tetragonal Hf4AlPb (I422) was studied in MACE-MPA-0 (machine-learned potential), where its bulk modulus equals 112 GPa.
HfSiGe2O8 (Pmmm) was studied in PET-MAD-S 1.6 (machine-learned potential), where its bulk modulus equals 244 GPa.
Within rVV10, monoclinic ordered Si0.25Ge0.75Cl2 (Pm) is found to have a bulk modulus of 12 GPa.
Within PET-OMat-S (machine-learned potential), Yb2AgRu3Si4 (C222) is found to have a bulk modulus of 144 GPa.
trigonal CsPdO6Cl (P312) was studied in DFT-PBEsol, where its bulk modulus equals 61 GPa.
cubic Ca3AlN (Pm-3m) was studied in DFT-PBEsol, where its bulk modulus equals 54 GPa.
tetragonal In2GaAl2Sb5 (I-4m2) was studied in PET-MAD-S 1.6 (machine-learned potential), where its bulk modulus equals 46 GPa.
orthorhombic Cd7S3Te4 (Imm2) was studied in DFT-PBEsol, where its bulk modulus equals 47 GPa.
Within PET-MAD-S 1.6 (machine-learned potential), monoclinic Ca2AgAuP2 (C2/m) is found to have a bulk modulus of 68 GPa.
hexagonal Zr3CuGa5 (P-62m) was studied in DFT-PBEsol, where its bulk modulus equals 122 GPa.
Within MACE-MPA-0 (machine-learned potential), trigonal Nb3Ta2Mo4 (P-3m1) is found to have a bulk modulus of 251 GPa.
Within PET-OMat-S (machine-learned potential), YTiHfIr2 (I-4m2) is found to have a bulk modulus of 139 GPa.
cubic HgLaScCd (F-43m) was studied in PET-OMat-S (machine-learned potential), where its bulk modulus equals 53 GPa.
tetragonal W2IrPt (I4/mmm) was studied in MACE-MPA-0 (machine-learned potential), where its bulk modulus equals 344 GPa.
rhombohedral MgHg3ZnTe5 (R3m) was studied in PET-OMat-S (machine-learned potential), where its bulk modulus equals 34 GPa.
orthorhombic AlVO4 (Cmcm) was studied in DFT-PBEsol, where its bulk modulus equals 114 GPa.
Within hybrid DFT (HSE06), tetragonal TiRuNi2 (P4/mmm) is found to have a bulk modulus of 232 GPa.
Within DFT-PBEsol, monoclinic CaNbSbO6 (Cm) is found to have a bulk modulus of 92 GPa.
Within DFT-PBEsol, δ1-MoN is found to have a bulk modulus of 379 GPa. As measured, MoN (δ, hexagonal) has a bulk modulus of 345 GPa.
Within DFT-PBEsol, cubic MgRhNiIn (F-43m) is found to have a bulk modulus of 138 GPa.
rhombohedral Co2NiAl2 (R3m) was studied in PET-OMat-S (machine-learned potential), where its bulk modulus equals 158 GPa.
monoclinic La2YCu3O6 (C2/m) was studied in SevenNet-0+D3(BJ) (machine-learned potential), where its bulk modulus equals 107 GPa.
Within SevenNet-l3i5 (machine-learned potential), Ba2Mn2Ni2SbAs3 (C2) is found to have a bulk modulus of 47 GPa.
Within DFT-PBEsol, tetragonal MgYPt2 (P4/mmm) is found to have a bulk modulus of 126 GPa.
cubic LiYAuAl (F-43m) was studied in PET-OMat-S (machine-learned potential), where its bulk modulus equals 82 GPa.
Within PET-OMAD-S (machine-learned potential), BaScCuTe3 (Cmcm) is found to have a bulk modulus of 41 GPa.
Within SevenNet-0 (machine-learned potential), rhombohedral CdIn4P4Se (R3m) is found to have a bulk modulus of 54 GPa.
Within DFT-PBEsol, monoclinic K2HgSiS2Se2 (C2) is found to have a bulk modulus of 31 GPa.
Within DFT (LDA), rhombohedral ZrSHCl (R3m) is found to have a bulk modulus of 55 GPa.
Within DFT (r2SCAN), tetragonal SrFeCoP2 (I-4m2) is found to have a bulk modulus of 103 GPa.
orthorhombic ZnBiCl (Cmcm) was studied in HSE06+D3(BJ), where its bulk modulus equals 33 GPa.
Within DFT-PBEsol, tetragonal NaInPbO4 (I-4) is found to have a bulk modulus of 31 GPa.